Computed values

rutile VO2 | r2SCAN+U shifted to the HSE06 gap | zero-frequency electronic refractive index: 2.71 | electronic dielectric constant: 7.32 | RI at 589 nm: 3.12 | optical anisotropy Δn in the long-wavelength limit: 0.150 | 589 nm birefringence: 0.322 | optical absorption edge at 1 μm⁻¹ (direct transitions only): 2.17 eV; vs experiment: electronic permittivity 9 (rutile, along c, 353 K, metallic phase, free-carrier contribution excluded, infrared lattice modes); VO2 (tetragonal rutile-like, P42/mnm): refractive index 2 (film, at 633 nm, metallic phase, above 340 K transition)
MgTaNbO6 [P-31c, no. 163] | r2SCAN shifted to the HSE06 gap | zero-frequency electronic refractive index: 2.11 | electronic dielectric constant: 4.45 | RI at 589 nm: 2.17 | optical anisotropy Δn in the long-wavelength limit: 0.204 | 589 nm birefringence: 0.223 | Abbe number Vd: 28
C4H8CrO5 [C2/c, no. 15] | r2SCAN+U+rVV10 shifted to the HSE06 gap | zero-frequency electronic refractive index: 1.61 | electronic dielectric constant: 2.59 | RI at 589 nm: 1.63 | optical anisotropy Δn in the long-wavelength limit: 0.117 | 589 nm birefringence: 0.127 | Abbe number Vd: 41
Mg14CdZnO16 [P4/mmm, no. 123] | r2SCAN shifted to the HSE06 gap | zero-frequency electronic refractive index: 1.74 | electronic dielectric constant: 3.03 | RI at 589 nm: 1.76 | optical anisotropy Δn in the long-wavelength limit: 0.009 | 589 nm birefringence: 0.010 | Abbe number Vd: 56
RbCr2RhO8 [C2/m, no. 12] | r2SCAN shifted to the HSE06 gap | zero-frequency electronic refractive index: 2.33 | electronic dielectric constant: 5.41 | RI at 589 nm: 2.67 | optical anisotropy Δn in the long-wavelength limit: 0.217 | 589 nm birefringence: 0.580 | optical absorption edge at 1 μm⁻¹ (direct transitions only): 2.35 eV
CsRbCdF4 [I4mm, no. 107] | r2SCAN shifted to the HSE06 gap | zero-frequency electronic refractive index: 1.50 | electronic dielectric constant: 2.25 | RI at 589 nm: 1.51 | optical anisotropy Δn in the long-wavelength limit: 0.005 | 589 nm birefringence: 0.005 | Abbe number Vd: 77
RbTlSe [P21/m, no. 11] | r2SCAN+rVV10 shifted to the HSE06 gap | zero-frequency electronic refractive index: 2.39 | electronic dielectric constant: 5.71 | RI at 589 nm: 2.70 | optical anisotropy Δn in the long-wavelength limit: 0.045 | 589 nm birefringence: 0.161 | optical absorption edge at 1 μm⁻¹ (direct transitions only): 2.25 eV
Mg2CdIO6 [R3] | r2SCAN shifted to the HSE06 gap | zero-frequency electronic refractive index: 2.16 | electronic dielectric constant: 4.68 | RI at 589 nm: 2.03 | optical anisotropy Δn in the long-wavelength limit: 0.030 | 589 nm birefringence: 0.350 | optical absorption edge at 1 μm⁻¹ (direct transitions only): 1.50 eV
B2S3 [P21/c] | r2SCAN+rVV10 shifted to the HSE06 gap | zero-frequency electronic refractive index: 2.19 | electronic dielectric constant: 4.78 | RI at 589 nm: 2.31 | optical anisotropy Δn in the long-wavelength limit: 0.612 | 589 nm birefringence: 0.737 | Abbe number Vd: 12
YCl3 [C2/m, no. 12] | r2SCAN+rVV10 shifted to the HSE06 gap | zero-frequency electronic refractive index: 1.73 | electronic dielectric constant: 2.98 | RI at 589 nm: 1.75 | optical anisotropy Δn in the long-wavelength limit: 0.029 | 589 nm birefringence: 0.032 | Abbe number Vd: 38
Li3AlMo2O6(AsO4)2 [P-1, no. 2] | r2SCAN shifted to the HSE06 gap | zero-frequency electronic refractive index: 1.97 | electronic dielectric constant: 3.88 | RI at 589 nm: 2.02 | optical anisotropy Δn in the long-wavelength limit: 0.186 | 589 nm birefringence: 0.212 | Abbe number Vd: 26
Rb4Ca3Br10 [I4/mmm, no. 139] | r2SCAN+rVV10 shifted to the HSE06 gap | zero-frequency electronic refractive index: 1.69 | electronic dielectric constant: 2.84 | RI at 589 nm: 1.71 | optical anisotropy Δn in the long-wavelength limit: 0.003 | 589 nm birefringence: 0.003 | Abbe number Vd: 34
KLiRuCl6 [P-31c, no. 163] | r2SCAN+rVV10 shifted to the HSE06 gap | zero-frequency electronic refractive index: 1.95 | electronic dielectric constant: 3.80 | RI at 589 nm: 1.45 | optical anisotropy Δn in the long-wavelength limit: 0.062 | 589 nm birefringence: 0.300 | optical absorption edge at 1 μm⁻¹ (direct transitions only): 1.79 eV
BaAg2SnSeS3 [P1] | r2SCAN+rVV10 shifted to the HSE06 gap | zero-frequency electronic refractive index: 2.51 | electronic dielectric constant: 6.29 | RI at 589 nm: 2.73 | optical anisotropy Δn in the long-wavelength limit: 0.170 | 589 nm birefringence: 0.244 | optical absorption edge at 1 μm⁻¹ (direct transitions only): 2.52 eV
SrAg(CO3)2 [C2/c, no. 15] | r2SCAN shifted to the HSE06 gap | zero-frequency electronic refractive index: 2.36 | electronic dielectric constant: 5.59 | optical anisotropy Δn in the long-wavelength limit: 1.140 | 589 nm birefringence: 1.357 | optical absorption edge at 1 μm⁻¹ (direct transitions only): 1.49 eV | calculated absorption edge offset above Eg: 0.10 eV
ZnTiSn(PO4)3 [R3c] | r2SCAN+U shifted to the HSE06 gap | zero-frequency electronic refractive index: 1.70 | electronic dielectric constant: 2.88 | RI at 589 nm: 1.72 | optical anisotropy Δn in the long-wavelength limit: 0.030 | 589 nm birefringence: 0.031 | optical absorption edge at 1 μm⁻¹ (direct transitions only): 2.97 eV
Cs2Sr2NpO6 [C2/m, no. 12] | r2SCAN shifted to the HSE06 gap | zero-frequency electronic refractive index: 1.78 | electronic dielectric constant: 3.16 | RI at 589 nm: 1.81 | optical anisotropy Δn in the long-wavelength limit: 0.060 | 589 nm birefringence: 0.064 | Abbe number Vd: 38
hexagonal Rb2MnF6 | r2SCAN+U shifted to the HSE06 gap | zero-frequency electronic refractive index: 1.54 | electronic dielectric constant: 2.37 | RI at 589 nm: 1.56 | optical anisotropy Δn in the long-wavelength limit: 0.007 | 589 nm birefringence: 0.008 | Abbe number Vd: 46; vs experiment: refractive index 1.5 (hexagonal, K2MnF6 type, approximate, mean of weakly birefringent crystal)
SrAsO3 [P1, no. 1] | r2SCAN shifted to the HSE06 gap | zero-frequency electronic refractive index: 1.74 | electronic dielectric constant: 3.03 | RI at 589 nm: 1.77 | optical anisotropy Δn in the long-wavelength limit: 0.053 | 589 nm birefringence: 0.057 | Abbe number Vd: 39
TlCl [Pm-3m] | r2SCAN+rVV10 shifted to the HSE06 gap | zero-frequency electronic refractive index: 2.29 | electronic dielectric constant: 5.24 | RI at 589 nm: 2.42 | optical absorption edge at 1 μm⁻¹ (direct transitions only): 2.75 eV | calculated absorption edge offset above Eg: 0.02 eV | optical absorption edge at 10 μm⁻¹ (direct transitions only): 4.06 eV; vs experiment: refractive index 2.247 (cubic, at 589 nm), electronic permittivity 5.1 (CsCl type, infrared reflectivity oscillator fit)
C9H12N4S [P-1, no. 2] | r2SCAN+rVV10 shifted to the HSE06 gap | zero-frequency electronic refractive index: 1.90 | electronic dielectric constant: 3.60 | RI at 589 nm: 2.00 | optical anisotropy Δn in the long-wavelength limit: 0.566 | 589 nm birefringence: 0.728 | Abbe number Vd: 9.9
CaY4S7 [Cm] | r2SCAN shifted to the HSE06 gap | zero-frequency electronic refractive index: 2.43 | electronic dielectric constant: 5.88 | RI at 589 nm: 2.57 | optical anisotropy Δn in the long-wavelength limit: 0.100 | 589 nm birefringence: 0.130 | optical absorption edge at 1 μm⁻¹ (direct transitions only): 2.93 eV
Na5SiAs3 [P21/c] | r2SCAN shifted to the HSE06 gap | zero-frequency electronic refractive index: 2.76 | electronic dielectric constant: 7.59 | RI at 589 nm: 3.40 | optical anisotropy Δn in the long-wavelength limit: 0.078 | 589 nm birefringence: 0.122 | optical absorption edge at 1 μm⁻¹ (direct transitions only): 1.73 eV
HgIn2NpCl6 [R3, no. 146] | r2SCAN+rVV10 shifted to the HSE06 gap | zero-frequency electronic refractive index: 2.01 | electronic dielectric constant: 4.03 | RI at 589 nm: 2.31 | optical anisotropy Δn in the long-wavelength limit: 0.108 | 589 nm birefringence: 0.291 | optical absorption edge at 1 μm⁻¹ (direct transitions only): 2.12 eV